formula  case  theory  remark  result
amorphous gallium zinc oxide with an atomic Ga:Zn ratio of 1:1  O atom (bonded to 1 Ga and 2 Zn at 1.82 to 1.94 Å) (the higher in coupling of 2 such), defect-free, quenched sample 5  LAK on r2SCAN geometries  such values missed their lab check; a learned potential made the glass  ¹⁷O quadrupolar coupling constant C_Q 4.98 MHz
amorphous indium zinc oxide with an atomic In:Zn ratio of 5:1  O atom (bonded to 3 In; 3.61 Å from the defect) at interstitial H (charge -1; as H on metal; nearest metals In at 1.7 Å, In at 2.5 Å, In at 3.1 Å, In at 3.3 Å and In at 3.4 Å)  LAK on r2SCAN geometries  such values missed their lab check; a learned potential made the glass; usually not the lowest form at this charge; includes a lasting rearrangement of the glass; the sign means little, as η is near 1  ¹⁷O quadrupolar coupling constant C_Q 2.67 MHz
amorphous gallium zinc oxide with an atomic Ga:Zn ratio of 1:2  O atom (of a hydroxyl; neighbours Zn at 1.94 Å (which has 4 O), Zn at 2.11 Å (4 O); H at 0.974 Å; 0.97 Å from the defect) at interstitial H (charge -1; as a hydroxyl; nearest metals Zn at 2.4 Å, Ga at 2.6 Å, Zn at 2.6 Å, Ga at 2.6 Å and Zn at 3.0 Å)  LAK on r2SCAN geometries  such values missed their lab check; a learned potential made the glass; metals trap two of the electrons, and in HSE06 such forms are almost never as stable as charge +1; the sign means little, as η is near 1  ¹⁷O quadrupolar coupling constant C_Q -5.43 MHz; electric field gradient asymmetry parameter 0.99
a-InGaZnO (In:Ga:Zn = 1:1:2)  O atom (bonded to 1 Ga and 2 Zn; 2.07 Å from the defect) at interstitial H (charge +1; as a hydroxyl; nearest metals Ga at 2.4 Å, Zn at 2.5 Å, Ga at 2.7 Å, Zn at 2.8 Å and In at 2.9 Å)  HSE06 on r2SCAN geometries  such values missed their lab check; a learned potential made the glass  ¹⁷O quadrupolar coupling constant C_Q 3.73 MHz
amorphous In-Ga-Zn oxide (In:Ga:Zn = 2:1:1)  O atom (bonded to 1 In, 2 Ga and 1 Zn at 1.86 to 2.14 Å), defect-free, quenched sample 8  LAK on r2SCAN geometries  such values missed their lab check; a learned potential made the glass  ¹⁷O quadrupolar coupling constant C_Q 2.51 MHz
amorphous In2O3  O atom (bonded to 4 In; to 3 In without the defect; 2.65 Å from the defect) at interstitial H (charge -1; as a hydroxyl; nearest metals In at 2.6 Å, In at 2.7 Å, In at 2.7 Å, In at 2.9 Å and In at 3.5 Å)  r²SCAN  such values missed their lab check; a learned potential made the glass; it may ionize in a larger cell; metals trap two of the electrons, and in HSE06 such forms are almost never as stable as charge +1; includes a lasting rearrangement of the glass  ¹⁷O quadrupolar coupling constant C_Q -2.17 MHz; electric field gradient asymmetry parameter 0.42
amorphous In-Ga oxide (In:Ga = 1:5)  O atom (bonded to 1 In and 2 Ga; 3.61 Å from the defect) at an O vacancy with two H 3.9 and 4.1 Å away (charge 0; as two H on metals; the missing O was bonded to 3 Ga; the metals nearest to the vacant site are Ga at 2.1 Å, Ga at 2.1 Å, Ga at 2.8 Å, Ga at 2.9 Å and Ga at 2.9 Å)  r²SCAN  such values missed their lab check; a learned potential made the glass; includes a lasting rearrangement of the glass  ¹⁷O quadrupolar coupling constant C_Q 4.83 MHz; electric field gradient asymmetry parameter 0.86
amorphous In-Zn oxide (In:Zn = 2:1)  O atom (bonded to 2 In and 2 Zn; 3.72 Å from the defect) at an O vacancy (charge +2; the missing O was bonded to 2 In and 1 Zn; nearest metals Zn at 1.5 Å, In at 2.1 Å, Zn at 2.7 Å, In at 2.9 Å and Zn at 3.1 Å)  r²SCAN  such values missed their lab check; a learned potential made the glass  ¹⁷O quadrupolar coupling constant C_Q 2.57 MHz; electric field gradient asymmetry parameter 0.58
amorphous In-Zn oxide (In:Zn = 1:2)  O atom (bonded to 1 In and 3 Zn; 2.85 Å from the defect) at an O vacancy (charge 0; the missing O was bonded to 2 In and 1 Zn; nearest metals Zn at 1.6 Å, In at 1.7 Å, In at 1.8 Å, In at 3.3 Å and Zn at 3.6 Å)  HSE06 on r2SCAN geometries  such values missed their lab check; a learned potential made the glass  ¹⁷O quadrupolar coupling constant C_Q -1.24 MHz
amorphous In-Ga-Zn oxide (In:Ga:Zn = 1:3:6)  O atom (of a hydroxyl; neighbours Ga at 1.93 Å (which has 4 O), Zn at 2.09 Å (4 O); H at 0.971 Å; 0.97 Å from the defect) at interstitial H (charge +1; as a hydroxyl; nearest metals Ga at 2.5 Å, Zn at 2.6 Å, In at 3.0 Å, Zn at 3.0 Å and Zn at 3.1 Å)  LAK on r2SCAN geometries  such values missed their lab check; a learned potential made the glass  ¹⁷O quadrupolar coupling constant C_Q -6.45 MHz; electric field gradient asymmetry parameter 0.55
amorphous In-Ga-Zn oxide (In:Ga:Zn = 2:3:1)  O atom (bonded to 3 Ga; 2.57 Å from the defect) at an O vacancy holding one H (charge +1; as H on metal; the missing O was bonded to 2 Ga and 1 Zn; nearest metals Ga at 1.7 Å, Ga at 1.7 Å, Zn at 2.6 Å, Ga at 3.5 Å and Zn at 3.5 Å)  HSE06 on r2SCAN geometries  such values missed their lab check; a learned potential made the glass; includes a lasting rearrangement of the glass  ¹⁷O quadrupolar coupling constant C_Q 5.95 MHz
amorphous In-Ga-Zn oxide (In:Ga:Zn = 1:2:1)  O atom (bonded to 1 In and 2 Ga; 2.91 Å from the defect) at an O vacancy (charge 0; the missing O was bonded to 1 In and 3 Ga; nearest metals Ga at 1.4 Å, In at 2.0 Å, Ga at 2.3 Å, Ga at 2.6 Å and Ga at 3.5 Å)  HSE06 on r2SCAN geometries  such values missed their lab check; a learned potential made the glass  ¹⁷O quadrupolar coupling constant C_Q 4.56 MHz
amorphous In-Ga-Zn oxide (In:Ga:Zn = 1:4:1)  O atom (bonded to 2 Ga and 2 Zn; 2.94 Å from the defect) at an O vacancy (charge 0; the missing O was bonded to 1 In, 2 Ga and 1 Zn; nearest metals Ga at 1.5 Å, Zn at 1.8 Å, In at 2.3 Å, Ga at 2.8 Å and Zn at 3.1 Å)  r²SCAN  such values missed their lab check; a learned potential made the glass  ¹⁷O quadrupolar coupling constant C_Q 4.58 MHz; electric field gradient asymmetry parameter 0.58
a-InGaZnO (In:Ga:Zn = 3:2:1)  O atom (bonded to 2 Ga; to 1 In and 2 Ga without the defect; 3.69 Å from the defect) at interstitial H (charge -1; as a hydroxyl; nearest metals Ga at 2.3 Å, In at 2.5 Å, Ga at 2.5 Å, In at 2.6 Å and In at 2.9 Å)  r²SCAN  such values missed their lab check; a learned potential made the glass; metals trap two of the electrons, and in HSE06 such forms are almost never as stable as charge +1; includes a lasting rearrangement of the glass  ¹⁷O quadrupolar coupling constant C_Q -4.75 MHz; electric field gradient asymmetry parameter 0.56
amorphous indium gallium oxide with an atomic In:Ga ratio of 2:1  O atom (bonded to 2 In and 1 Ga; 3.64 Å from the defect) at an O vacancy (charge +2; the missing O was bonded to 1 In and 2 Ga; nearest metals Ga at 2.1 Å, Ga at 2.2 Å, In at 2.3 Å, Ga at 3.2 Å and In at 3.5 Å)  r²SCAN  such values missed their lab check; a learned potential made the glass  ¹⁷O quadrupolar coupling constant C_Q -2.87 MHz; electric field gradient asymmetry parameter 0.82
glassy Ga<sub>2</sub>O<sub>3</sub>  O atom (bonded to 3 Ga; 2.88 Å from the defect) (the lower in coupling of 2 such) at an O vacancy holding one H (charge -1; as H on metal; the missing O was bonded to 3 Ga; nearest metals Ga at 1.6 Å, Ga at 1.9 Å, Ga at 2.1 Å, Ga at 3.2 Å and Ga at 3.4 Å)  LAK on r2SCAN geometries  such values missed their lab check; a learned potential made the glass; metals trap two of the electrons  ¹⁷O quadrupolar coupling constant C_Q 5.19 MHz